HSE06 on r²SCAN geometries gives an O atom (bonded to 1 In, 1 Ga and 2 Zn; 2.53 Å from the defect) at interstitial H (charge -1; as H on metal; nearest metals In at 1.8 Å, Zn at 1.9 Å, Ga at 2.3 Å, In at 2.6 Å and In at 3.5 Å) in amorphous indium gallium zinc oxide with an atomic ratio of In:Ga:Zn = 2:3:1 (remark: such values missed their lab check; a learned potential made the glass; usually not the lowest form at this charge; includes a lasting rearrangement of the glass) a quadrupole coupling C_Q of ¹⁷O of -3.15 MHz.

DD-PBE0 on HSE06 geometries predicts that a complex of a substitutional Sn dopant and a substitutional Mg dopant in diamond (C) (charge -1, spin 1/2, about C1 symmetry, nucleus: C with 4 C at 1.47 to 1.57 Å, 2.38 Å from the atom with the most spin) has an isotropic ¹³C hyperfine coupling a of 17.0 MHz, an axial ¹³C hyperfine coupling b (A∥ = a + 2b) of 1.29 MHz and a net spin on the atom (in its Voronoi cell) of 0.014 electrons.

DD-RSH-CAM predicts that an interstitial W atom in rhombohedral perovskite LaAlO3 (remark: a lower state may be missing; spin-orbit coupling matters here, and is left out; less sure for a partly filled d or f shell; r2SCAN misplaces the host's 4f levels; an unsure finite-size correction; the host's gap may be too wide; the guest may have taken a host atom's site; this method missed its lab check) has a transition level above valence band (+6/+5) of 2.73 eV and a transition level below conduction band (+6/+5) of 3.68 eV.

ωB97M-V//ωB97X-D3(BJ) gives the post-reaction complex of the ligand exchange AlH2F + SiH4 → AlH3 + SiH3F in the gas phase (singlet) (remark: not checked against measurements) an enthalpy at 298 K relative to the separated reactants of 22.7 kJ/mol.

r²SCAN+rVV10 predicts that the reaction Ti(NMe2)4 → Ti(NMe2)3* + NMe2* (dissociative adsorption) on Pt(111) clean surface (1.07 nm² cell) (remark: its electronic state is in doubt) has a zero-point correction to the adsorption energy before reaction of 0.02 eV.

RPBE + transition-state theory with a kT/h prefactor predicts that a Ga dangling bond (backed by two As and one O) near the interface of Al2O3 on cation-terminated In0.5Ga0.5As(001) (0.5 Å into the In0.5Ga0.5As from interface 2, the lower cation-terminated (001) face of In0.5Ga0.5As against Al2O3, total charge 0, reaction: Ga-H → bare Ga + H on a nearby anion) (remark: one path at one site in one model; not checked against measurements) has a log10 of the zero-point-corrected forward rate per second (at 125 °C) of 2.6 and a log10 of the zero-point-corrected forward rate per second (at 400 °C) of 7.0.

rev-vdW-DF2 predicts that SiI2 adsorbed on a silicon-terminated Mo3Si(110) slab precovered with 14.8 fluorine atoms per nm² (1.35 nm² cell) (remark: the surface itself rearranges; the layer has a lower arrangement that the search missed; may include a further rebuilding of the surface) has a net Bader charge on the adsorbate of 0.27 e, a work function change on adsorption of -0.33 eV and a highest harmonic wavenumber of the adsorbate of 379 cm-1.

RPBE predicts that V_Ag-mediated Mo_Ag diffusion in Ag (space group Fm-3m) (path: the lowest for long-range travel) (remark: a rival form or path lies close; the same calculation in PBEsol missed its lab check) has a migration volume (positive if pressure raises the barrier) of 3.2 Å³, a slope of the migration barrier with tensile biaxial strain in the (111) plane (minimum over orientations) of -31 meV/%, a slope of the migration barrier with tensile biaxial strain in the (111) plane (maximum over orientations) of -3 meV/%, a slope of the migration barrier with tensile strain under uniaxial stress along [100] (minimum over orientations) of -51 meV/% and a slope of the migration barrier with tensile strain under uniaxial stress along [100] (maximum over orientations) of 22 meV/%.

HISS gives a complex of an interstitial F atom and a C-on-Si antisite defect in 4H-SiC (on the hexagonal site of Si, net spin 0 μB at charge +1 and 1 μB at charge 0) (remark: one charge is never the lowest (negative U); from an extrapolated curve; such barriers missed their lab check, and real ones can be far lower) a classical capture barrier from the configuration-coordinate curves (electron capture at charge +1) of 0.11 eV.

r2SCAN meta-GGA gives an O atom (bonded to 2 In and 1 Ga; 2.86 Å from the defect) at an O vacancy with two H 2.2 and 4.7 Å away (charge +2; as one H on metal and a hydroxyl; the missing O was bonded to 2 In, 1 Ga and 1 Zn; the metals nearest to the vacant site are Zn at 2.0 Å, Ga at 2.1 Å, In at 2.5 Å, In at 2.9 Å and Ga at 3.2 Å) in amorphous indium gallium zinc oxide with an atomic ratio of In:Ga:Zn = 1:2:1 (remark: such values missed their lab check; a learned potential made the glass) a quadrupole coupling C_Q of ¹⁷O of 4.73 MHz and a field-gradient asymmetry η of 0.39.

RPBE//rev-vdW-DF2 gives the elementary step Al(C2H5)2I* → Al(C2H5)2* + I* on the Al/Cu-terminated θ-CuAl2(101) surface (remark: this method puts whole depositions too far uphill; a bond is so stretched that an adsorbate may be little more than its pieces) a reaction energy (each species adsorbed separately) of -0.01 eV.

HISS gives Zn substituting for Al near the a-Al2O3/a-InGa3Zn2O8 interface (0.2 Å into the amorphous Al2O3 from interface 2, at a site bonded to 4 O) (remark: one site in one model; involves a charge at which the stack's own anions bond to each other; the same calculation in HSE06 missed its lab check) an effective correlation energy U (charge 0) of -0.33 eV.